ZnSb (space group Imm2, #44) / r²SCAN+rVV10 / colour CIELAB (L*) 72 / colour CIELAB (a*) 4 / colour CIELAB (b*) 5 / colour CIELAB (C*) 6
Y6GeTe3S2 (space group C2/m, #12) / r²SCAN+rVV10 / colour CIELAB (L*) 62 / colour CIELAB (a*) 2 / colour CIELAB (b*) 4 / colour CIELAB (C*) 4
Zn4PdCa2Si3 (space group P-4m2, #115) / r2SCAN meta-GGA / colour CIELAB (L*) 74 / colour CIELAB (a*) 2 / colour CIELAB (b*) -5 / colour CIELAB (C*) 6
AlCuHf (space group Imm2, #44) / r2SCAN meta-GGA / colour CIELAB (L*) 74 / colour CIELAB (a*) 2 / colour CIELAB (b*) 5 / colour CIELAB (C*) 5